According to MACE-MPA-0 (machine-learned potential), KLaSn2O6 (P4/mmm) has an average volume per atom of 14 Å³ per atom. According to revPBE, HfO2 (P42/nmc) (-3.6% biaxial strain in the (100) plane) (remark: doubtful) has a harmonic mean of the directional hole effective masses of 1.377 mₑ.